{"formula": "NH3(ads) on Ru(0001)", "case": "periodic surface cell of 1.02 square nanometres", "xc": "harmonic free energies on rev-vdW-DF2", "remark": "rough, and ignores reactions", "equilibrium coverage (200 °C, under 10 Pa of NH3) [per nm²]": 1.0, "equilibrium coverage (300 °C, under 10 Pa of NH3) [per nm²]": 0.0, "equilibrium coverage (400 °C, under 10 Pa of NH3) [per nm²]": 0.0}
{"formula": "aqueous Si–N bond cleavage by OH⁻ at a Si(NH2)-NH corner site of the Si4(NH)6 cage model of silicon nitride (other corners H-terminated)", "case": "3 extra explicit H2O, [etchant] = 1 M, associative pathway", "xc": "LC-ωPBE-D3(BJ)/SMD//B3LYP-D4", "remark": "this method missed its lab check; ωB97M-V's Si-N barriers are far below those from measured etch rates", "Gibbs energy barrier at 25 °C (largest rise from the reactants or any minimum reached first) [kJ/mol]": 55.1, "log10 of the Eyring rate per bond in s⁻¹ (25 °C, 1 mol/L of etchant)": 3.1}
{"formula": "OH/H-terminated Si(100)-(2×1) (one of each per dimer, all OH on the same side of the dimer row)", "case": "surface Si atom (bonded to O and Si, and to 2 O of the adsorbate; 0.4 Å below the adsorbate-free surface's top heavy atom) beside reacted RuO4 (split into O2Ru (on Si) and 2 × O (on Si)), adsorbate coverage of 0.85 per nm²", "xc": "PBEsol ΔSCF on r2SCAN+rVV10 geometries", "remark": "its lab check passed, but had no case like this; other products may be lower", "core-level Si 2p3/2 binding energy (from the vacuum level of the adsorbate-free surface, calibrated to one measured line) [eV]": 105.70, "core-level Si 2p3/2 binding-energy shift (relative to the substrate's own line) [eV]": 1.99}
{"formula": "wurtzite-structure AlN with 8.33% of its cation sites occupied by Sb", "case": "fully relaxed, single Al44Sb4N48 SQS, single domain", "xc": "DFT-PBEsol", "remark": "not checked against measurements", "elastic constant C11 [GPa]": 328, "elastic constant C12 [GPa]": 132, "elastic constant C13 [GPa]": 100, "elastic constant C33 [GPa]": 325, "elastic constant C44 [GPa]": 85}
{"formula": "the aqueous cleavage of the Si-N bond of Si(OPO(OH)2)(OH)2-NHSiH3 (a cluster model of nitride in phosphoric acid) by F⁻", "case": "3 further explicit waters, etchant at 1 mol/L, associative path", "xc": "PBE0-D3(BJ)/SMD//B3LYP-D4", "remark": "this method missed its lab check; the change with temperature is unreliable; ωB97M-V's Si-N barriers are far below those from measured etch rates", "log10 of the Eyring rate per bond in s⁻¹ (80 °C, 1 mol/L of etchant)": 7.4}
{"formula": "reaction ScI* → Sc* + I* on Al/Sc-terminated Al3Sc(111) precovered with 13.8 Al per nm²", "case": "periodic surface cell of 1.16 square nanometres", "xc": "optB88-vdW//rev-vdW-DF2", "remark": "this method puts whole depositions too far uphill", "reaction energy (each species adsorbed separately) [eV]": 1.10}
{"formula": "O-vacancy defect near the SiO2–4H-SiC(11-20) interface", "case": "3.9 Å into the amorphous SiO2 from interface 1, at a site bonded to 2 Si, Fermi level at the VBM of 4H-SiC, against O2 molecules", "xc": "HISS", "remark": "one site in one model; not checked against measurements", "formation energy (charge +1) [eV]": 7.05, "formation energy (charge 0) [eV]": 5.92}
{"formula": "enol of 2,4-pentanedione on the clean titanium (0001) surface", "case": "molecular adsorption, coverage 0.84 nm⁻²", "xc": "r2SCAN+rVV10", "remark": "the slab's magnetism is unchecked; the slab's magnetism is probably much exaggerated; at best metastable, as a reacted form is lower in r2SCAN+rVV10; some Bader basins are ill defined", "net Bader charge on the adsorbate [e]": -2.44}